Relaxed structures from a DFT study of Li on Bi's site in BiSbTe3 (P2/m)

They can include metastable forms and reference structures, such as a clean host or a free molecule. Learned potentials proposed many of the starting structures, and made any amorphous part.

A periodic cell (Bi9LiSb10Te30, charge -2), relaxed in r2SCAN+rVV10:
50
Lattice="-7.5259 8.6777 0.0044 5.0161 4.3389 10.3884 2.5098 8.6777 -10.3928" pbc="T T T"
Sb 1.345 10.858 -8.367
Bi -2.533 13.092 -8.343
Te -3.749 15.289 -6.763
Te 0.12 8.675 -6.713
Te 3.766 10.781 -6.706
Te 0.079 13.023 -6.706
Te -1.235 10.842 -3.757
Te -1.225 6.503 -3.749
Te 2.422 8.687 -3.712
Te -5.118 13.014 -3.695
Te 2.442 13.014 -3.688
Te -1.22 15.153 -3.729
Sb 1.233 6.482 -2.01
Bi -2.528 8.676 -2.01
Sb -6.312 10.846 -1.998
Sb 1.263 10.849 -2.004
Bi -2.537 12.945 -1.983
Bi 5.084 13.014 -1.981
Sb 1.27 15.144 -1.998
Bi -2.497 17.31 -2.043
Te 0.017 4.331 -0.032
Te -3.815 6.552 -0.003
Te -7.491 8.666 0.014
Te 0.005 8.67 -0.016
Te -3.78 10.805 0.012
Te 3.745 10.836 -0.02
Te 0.018 13.024 -0.032
Te -3.758 15.177 -0.011
Te 3.761 15.183 -0.024
Te -0.003 17.353 0
Sb -1.287 6.569 2.015
Bi 2.512 8.681 2.025
Sb -1.283 10.792 1.994
Sb 6.371 10.87 1.999
Bi 2.518 13.025 2.005
Sb -1.25 15.172 1.99
Bi 2.452 4.285 2.059
Li -5.027 8.718 2.056
Te -2.517 8.683 3.561
Te 1.2 6.508 3.74
Te 5.114 8.645 3.676
Te 1.234 10.846 3.733
Te -2.434 12.958 3.681
Te 1.215 15.187 3.737
Te 3.785 6.514 6.647
Te -3.722 10.835 6.628
Te -0.078 8.696 6.692
Te -0.087 13.027 6.688
Bi 2.455 8.713 8.409
Sb -1.265 10.836 8.386

A periodic cell (Bi9LiSb10Te30), relaxed in r2SCAN+rVV10:
50
Lattice="-7.5259 8.6777 0.0044 5.0161 4.3389 10.3884 2.5098 8.6777 -10.3928" pbc="T T T"
Bi -2.372 13.046 -8.497
Sb 1.298 10.719 -8.402
Te 3.736 10.005 -6.752
Te -0.049 8.683 -6.689
Te 0.122 12.992 -6.707
Te -3.791 15.847 -6.688
Te -1.193 6.502 -3.753
Te -1.226 10.875 -3.765
Te -1.248 15.201 -3.759
Te 2.406 12.999 -3.675
Te -5.114 13.069 -3.689
Te 2.351 8.715 -3.545
Bi -2.469 8.692 -2.075
Bi 5.126 12.968 -2.061
Bi -2.472 17.381 -2.065
Sb -6.312 10.85 -1.996
Bi -2.55 12.961 -2.014
Sb 1.185 15.167 -1.978
Sb 1.192 6.475 -1.913
Sb 1.225 10.89 -1.911
Te -3.779 6.533 -0.061
Te -0.003 4.252 -0.024
Te 0.002 8.669 0.02
Te -3.756 10.806 -0.012
Te 3.733 10.89 0.024
Te -0.044 13.106 0.003
Te 3.72 6.464 0.093
Te 3.716 15.24 0.068
Te -0.022 17.369 0.062
Li -4.708 8.643 1.659
Bi 2.609 4.357 1.891
Sb -1.288 10.803 2.027
Sb 6.255 10.984 2.024
Bi 2.383 13.02 2.049
Sb -1.187 6.538 2.064
Bi 2.493 8.737 2.084
Sb -1.173 15.271 2.062
Te -2.495 8.648 3.541
Te 5.132 8.74 3.73
Te -2.458 12.953 3.702
Te 1.247 6.464 3.755
Te 1.175 10.845 3.803
Te 1.228 15.286 3.78
Te 3.823 6.494 6.601
Te -3.741 10.82 6.6
Te -0.087 8.682 6.687
Te -0.081 12.985 6.678
Bi 2.504 8.684 8.342
Sb -1.172 10.832 8.395
Te -2.491 13.009 10.355

A periodic cell (Bi19LiSb20Te60, charge -2), relaxed in r2SCAN+rVV10:
100
Lattice="10.0357 4.3389 -10.3972 -2.5098 13.0166 10.3928 12.5419 4.3389 10.384" pbc="T T T"
Te 7.623 4.349 -6.68
Te 11.263 6.416 -6.714
Te 13.863 6.51 -3.766
Te 9.972 4.339 -3.701
Te 6.335 6.484 -3.737
Te 9.961 8.682 -3.7
Bi 4.986 4.275 -1.955
Sb 8.749 6.493 -1.989
Sb 16.323 6.536 -1.999
Bi 12.552 8.711 -2.043
Sb 8.778 10.832 -2.003
Te 3.729 2.121 0.012
Te 7.534 4.347 -0.016
Te 3.757 6.505 -0.002
Te 11.294 6.512 0.017
Te 7.522 8.669 0.012
Te 15.054 8.687 0.014
Te 11.285 10.849 0.007
Te 7.524 13.016 0.013
Bi 10.012 4.333 2.029
Sb 6.271 6.479 1.994
Sb 13.808 6.518 1.988
Bi 2.494 8.658 2.039
Bi 10.021 8.692 2.035
Bi 17.575 8.681 2.022
Sb 21.421 10.827 2.033
Sb 6.287 10.853 2.003
Sb 13.803 10.88 1.982
Bi 17.552 13.023 2.03
Sb 6.384 15.207 2.039
Sb 13.756 15.255 2.019
Bi 2.471 4.253 2.075
Bi 9.999 13.101 2.062
Li 10.014 17.365 2.066
Te 12.494 17.357 3.591
Te 5.07 4.312 3.712
Te 5.084 8.666 3.696
Te 12.614 8.693 3.694
Te 5.098 13.023 3.702
Te 20.142 13.021 3.689
Te 12.599 13.055 3.705
Te 8.762 15.283 3.687
Te 1.184 6.5 3.764
Te 8.7 6.507 3.761
Te 16.247 6.521 3.759
Te 8.709 10.865 3.76
Te 16.237 10.858 3.753
Te 16.226 15.198 3.751
Te 11.359 6.495 6.645
Te 3.822 10.837 6.647
Te 11.356 10.845 6.629
Te 3.824 15.182 6.648
Te 11.36 15.198 6.626
Te 18.883 15.175 6.633
Te 7.482 4.333 6.73
Te 3.823 6.53 6.657
Te -0.071 8.682 6.726
Te 7.453 8.67 6.7
Te 14.982 8.668 6.704
Te 7.457 13.014 6.687
Te 14.984 13.019 6.696
Te 14.979 17.357 6.692
Bi 10.113 4.339 8.432
Sb 6.26 6.518 8.425
Sb 13.788 6.492 8.427
Bi 2.486 8.733 8.433
Bi 10.044 8.671 8.367
Sb 13.788 10.837 8.4
Sb -1.26 10.854 8.446
Sb 6.255 10.854 8.398
Bi 2.502 13.014 8.391
Bi 10.044 13.028 8.355
Bi 17.572 12.988 8.367
Sb 6.257 15.191 8.392
Sb 13.789 15.196 8.396
Bi 10.055 17.385 8.359
Bi 17.568 17.356 8.355
Te 8.771 6.515 10.384
Te 5.023 8.675 10.39
Te 12.546 8.681 10.385
Te 1.222 10.9 10.412
Te 8.781 10.85 10.388
Te -2.442 13.021 10.42
Te 5.019 13.019 10.389
Te 12.541 13.02 10.387
Te 8.779 15.189 10.392
Te 16.304 15.185 10.396
Te 12.539 17.357 10.404
Te 16.293 19.526 10.382
Sb 11.298 10.84 12.4
Bi 7.506 13.022 12.43
Sb 3.712 15.119 12.427
Sb 11.301 15.194 12.375
Bi 15.061 17.36 12.422
Te 10.101 13.022 14.09
Te 13.727 15.19 14.146
Te 10.101 17.361 14.086
Te 6.187 15.187 14.153
Te 8.855 15.184 17.046
Te 12.467 17.349 17.093

A periodic cell (Bi9LiSb10Te30, charge -2), relaxed in HSE06:
50
Lattice="-7.5259 8.6777 0.0044 5.0161 4.3389 10.3884 2.5098 8.6777 -10.3928" pbc="T T T"
Sb 1.353 10.869 -8.372
Bi -2.534 13.102 -8.357
Te -3.764 15.284 -6.792
Te 0.121 8.685 -6.748
Te 3.749 10.79 -6.746
Te 0.079 13.036 -6.738
Te -1.212 6.501 -3.712
Te 2.424 8.679 -3.679
Te -1.226 10.833 -3.72
Te -5.12 13.008 -3.654
Te 2.43 13.011 -3.656
Te -1.21 15.155 -3.702
Sb 1.228 6.478 -2.001
Bi -2.523 8.674 -1.995
Sb -6.316 10.841 -1.988
Sb 1.266 10.84 -1.996
Bi -2.531 12.937 -1.965
Bi 5.103 13.012 -1.962
Sb 1.26 15.131 -1.988
Bi -2.488 17.303 -2.031
Te 0.022 4.326 -0.042
Te -3.808 6.547 -0.006
Te -7.49 8.666 0.013
Te 0.003 8.667 -0.015
Te -3.775 10.801 0.013
Te 3.735 10.839 -0.025
Te 0.023 13.028 -0.038
Te -3.756 15.183 -0.014
Te 3.756 15.177 -0.035
Te -0.004 17.35 -0.001
Bi 2.442 4.284 2.043
Sb -1.285 6.583 2.007
Li -5.03 8.716 2.048
Bi 2.505 8.687 2.012
Sb -1.291 10.795 1.986
Sb 6.385 10.882 1.984
Bi 2.511 13.028 1.992
Sb -1.245 15.182 1.98
Te -2.512 8.686 3.535
Te 5.113 8.647 3.637
Te -2.441 12.964 3.645
Te 1.184 6.511 3.704
Te 1.223 10.85 3.697
Te 1.203 15.193 3.699
Te 3.805 6.508 6.689
Te -0.077 8.692 6.732
Te -3.709 10.831 6.669
Te -0.087 13.015 6.726
Bi 2.453 8.717 8.426
Sb -1.266 10.831 8.396

A periodic cell (Bi9LiSb10Te30, charge -1, net moment 1 μB), relaxed in HSE06:
50
Lattice="-7.5259 8.6777 0.0044 5.0161 4.3389 10.3884 2.5098 8.6777 -10.3928" pbc="T T T"
Sb 1.341 10.874 -8.355
Bi -2.537 13.098 -8.345
Te -3.778 15.265 -6.776
Te 0.126 8.683 -6.729
Te 3.74 10.787 -6.733
Te 0.078 13.038 -6.72
Te -1.207 6.507 -3.731
Te 2.425 8.676 -3.7
Te -1.222 10.84 -3.739
Te -5.129 13.001 -3.668
Te 2.428 13.008 -3.677
Te -1.207 15.162 -3.724
Sb 1.233 6.474 -2.01
Bi -2.515 8.677 -2.015
Sb -6.311 10.842 -1.991
Sb 1.273 10.835 -2.01
Bi -2.526 12.94 -1.975
Bi 5.106 13.013 -1.976
Sb 1.265 15.124 -2.001
Bi -2.484 17.305 -2.046
Te 0.025 4.32 -0.043
Te -3.812 6.546 0.002
Te -7.503 8.66 0.007
Te -0.002 8.667 -0.016
Te -3.766 10.809 0.014
Te 3.73 10.835 -0.03
Te 0.025 13.028 -0.039
Te -3.755 15.188 -0.018
Te 3.748 15.172 -0.041
Te -0.004 17.35 0
Sb -1.289 6.595 2.026
Bi 2.503 8.689 2.023
Sb -1.294 10.807 2.006
Sb 6.379 10.885 1.988
Bi 2.51 13.025 2.006
Sb -1.249 15.192 1.985
Bi 2.443 4.284 2.051
Li -5.03 8.707 2.072
Te -2.498 8.69 3.563
Te 1.181 6.505 3.72
Te 5.111 8.645 3.652
Te 1.217 10.844 3.72
Te -2.443 12.965 3.667
Te 1.195 15.18 3.715
Te -3.7 10.837 6.644
Te 3.813 6.518 6.674
Te -0.068 8.694 6.719
Te -0.092 13.017 6.707
Bi 2.46 8.721 8.423
Sb -1.262 10.833 8.379

A periodic cell (Bi9LiSb10Te30), relaxed in HSE06:
50
Lattice="-7.5259 8.6777 0.0044 5.0161 4.3389 10.3884 2.5098 8.6777 -10.3928" pbc="T T T"
Bi -2.338 13.012 -8.525
Sb 1.292 10.702 -8.411
Te 3.697 9.984 -6.759
Te -0.056 8.683 -6.722
Te 0.134 12.992 -6.739
Te -3.83 15.883 -6.722
Te -1.18 6.506 -3.727
Te -1.225 10.862 -3.736
Te -5.131 13.048 -3.651
Te -1.241 15.204 -3.719
Te 2.388 13.011 -3.624
Te 2.359 8.707 -3.534
Bi -2.466 8.688 -2.066
Bi 5.142 12.958 -2.051
Bi -2.462 17.385 -2.054
Sb -6.318 10.854 -1.979
Bi -2.552 12.947 -2.009
Sb 1.173 15.161 -1.973
Sb 1.194 6.473 -1.917
Sb 1.237 10.876 -1.917
Te -3.792 6.528 -0.062
Te 0.001 4.244 -0.034
Te 0.004 8.666 0.016
Te -3.752 10.816 -0.011
Te 3.726 10.888 0.021
Te -0.039 13.108 -0.005
Te 3.711 6.458 0.093
Te 3.712 15.244 0.068
Te -0.025 17.364 0.075
Li -4.708 8.654 1.647
Bi 2.636 4.388 1.87
Sb -1.291 10.809 2.033
Sb 6.245 10.994 2.02
Bi 2.376 13.014 2.036
Sb -1.183 6.546 2.069
Bi 2.493 8.75 2.073
Sb -1.162 15.289 2.052
Te -2.49 8.652 3.519
Te 1.242 6.484 3.717
Te 5.135 8.747 3.705
Te -2.451 12.953 3.677
Te 1.223 15.267 3.742
Te 1.171 10.85 3.774
Te 3.827 6.492 6.637
Te -3.731 10.814 6.638
Te -0.079 8.7 6.719
Te -0.088 12.972 6.709
Bi 2.513 8.691 8.347
Sb -1.15 10.826 8.403
Te -2.51 13.016 10.359

A periodic cell (Bi9LiSb10Te30, charge -2), relaxed in DD-RSH-CAM:
50
Lattice="-7.5259 8.6777 0.0044 5.0161 4.3389 10.3884 2.5098 8.6777 -10.3928" pbc="T T T"
Sb 1.355 10.864 -8.368
Bi -2.531 13.101 -8.347
Te -3.755 15.29 -6.767
Te 0.121 8.682 -6.719
Te 3.762 10.78 -6.719
Te 0.081 13.029 -6.709
Te -1.229 10.835 -3.753
Te -1.217 6.501 -3.745
Te 2.423 8.681 -3.708
Te -5.12 13.012 -3.683
Te 2.433 13.013 -3.683
Te -1.214 15.152 -3.732
Sb 1.228 6.481 -2.006
Bi -2.524 8.674 -2.006
Sb -6.316 10.845 -1.993
Sb 1.265 10.843 -2.001
Bi -2.534 12.94 -1.976
Bi 5.096 13.013 -1.973
Sb 1.26 15.135 -1.993
Bi -2.491 17.305 -2.041
Te 0.02 4.329 -0.04
Te -3.813 6.553 -0.003
Te -7.485 8.666 0.014
Te 0.003 8.668 -0.015
Te -3.78 10.798 0.014
Te 3.74 10.838 -0.022
Te 0.021 13.025 -0.037
Te -3.757 15.18 -0.012
Te 3.757 15.181 -0.032
Te -0.002 17.35 0
Sb -1.285 6.578 2.012
Bi 2.506 8.685 2.023
Sb -1.288 10.794 1.989
Sb 6.385 10.879 1.99
Bi 2.513 13.028 2.002
Sb -1.244 15.179 1.984
Bi 2.446 4.284 2.054
Li -5.029 8.715 2.061
Te -2.52 8.685 3.555
Te 1.19 6.511 3.739
Te 5.114 8.647 3.664
Te 1.227 10.85 3.73
Te -2.439 12.961 3.674
Te 1.208 15.193 3.732
Te -3.715 10.832 6.635
Te 3.797 6.51 6.658
Te -0.079 8.693 6.703
Te -0.089 13.02 6.698
Bi 2.452 8.717 8.416
Sb -1.267 10.832 8.391

A periodic cell (Bi9LiSb10Te30, charge -1, net moment 1 μB), relaxed in DD-RSH-CAM:
50
Lattice="-7.5259 8.6777 0.0044 5.0161 4.3389 10.3884 2.5098 8.6777 -10.3928" pbc="T T T"
Sb 1.344 10.87 -8.351
Bi -2.535 13.096 -8.335
Te -3.768 15.271 -6.75
Te 0.125 8.679 -6.704
Te 3.753 10.778 -6.707
Te 0.078 13.032 -6.694
Te -1.213 6.507 -3.762
Te -1.227 10.842 -3.77
Te -1.212 15.159 -3.753
Te 2.425 8.678 -3.726
Te -5.126 13.005 -3.695
Te 2.433 13.01 -3.703
Bi -2.486 17.307 -2.055
Sb 1.232 6.476 -2.015
Bi -2.516 8.676 -2.024
Sb -6.312 10.846 -1.998
Sb 1.272 10.838 -2.015
Bi -2.529 12.942 -1.985
Bi 5.099 13.013 -1.987
Sb 1.265 15.128 -2.007
Te 0.023 4.323 -0.041
Te -3.818 6.551 0.005
Te -7.499 8.66 0.007
Te -0.002 8.667 -0.016
Te -3.771 10.806 0.015
Te 3.735 10.834 -0.027
Te 0.023 13.025 -0.037
Te -3.757 15.186 -0.017
Te 3.75 15.176 -0.038
Te -0.003 17.35 0.001
Sb -1.288 6.591 2.032
Bi 2.504 8.687 2.032
Sb -1.291 10.805 2.011
Sb 6.38 10.882 1.995
Bi 2.512 13.024 2.016
Sb -1.247 15.188 1.99
Bi 2.446 4.284 2.061
Li -5.029 8.706 2.085
Te -2.508 8.689 3.584
Te 5.112 8.645 3.677
Te -2.443 12.964 3.693
Te 1.201 15.181 3.746
Te 1.188 6.505 3.753
Te 1.223 10.844 3.751
Te 3.803 6.52 6.645
Te -3.709 10.837 6.611
Te -0.068 8.694 6.692
Te -0.091 13.021 6.681
Bi 2.46 8.722 8.413
Sb -1.263 10.835 8.373

A periodic cell (Bi9LiSb10Te30), relaxed in DD-RSH-CAM:
50
Lattice="-7.5259 8.6777 0.0044 5.0161 4.3389 10.3884 2.5098 8.6777 -10.3928" pbc="T T T"
Bi -2.358 13.037 -8.501
Sb 1.292 10.713 -8.404
Te -0.047 8.679 -6.701
Te 3.714 9.982 -6.749
Te 0.125 12.989 -6.725
Te -3.797 15.866 -6.691
Te -1.232 10.867 -3.761
Te -1.189 6.498 -3.746
Te -5.13 13.059 -3.673
Te -1.25 15.199 -3.739
Te 2.36 8.713 -3.569
Te 2.402 13.004 -3.638
Bi -2.471 8.687 -2.078
Bi 5.132 12.969 -2.062
Bi -2.473 17.375 -2.062
Sb -6.316 10.846 -1.996
Bi -2.555 12.96 -2.019
Sb 1.183 15.174 -1.986
Sb 1.198 6.479 -1.921
Sb 1.229 10.874 -1.921
Te -3.788 6.531 -0.063
Te -0.006 4.248 -0.033
Te 0.004 8.669 0.02
Te -3.752 10.811 -0.014
Te 3.732 10.89 0.027
Te -0.037 13.107 0
Te 3.712 6.461 0.095
Te 3.711 15.244 0.07
Te -0.017 17.361 0.068
Li -4.71 8.649 1.651
Bi 2.62 4.369 1.884
Sb -1.287 10.806 2.036
Sb 6.26 10.99 2.026
Sb -1.187 6.542 2.071
Bi 2.496 8.739 2.087
Bi 2.389 13.023 2.053
Sb -1.176 15.278 2.065
Te -2.507 8.65 3.534
Te 1.254 6.472 3.74
Te 5.135 8.75 3.731
Te -2.459 12.95 3.697
Te 1.181 10.851 3.798
Te 1.231 15.277 3.766
Te 3.82 6.501 6.61
Te -3.733 10.813 6.621
Te -0.072 8.699 6.7
Te -0.088 12.981 6.681
Bi 2.502 8.682 8.34
Sb -1.167 10.83 8.396
Te -2.497 13.016 10.352
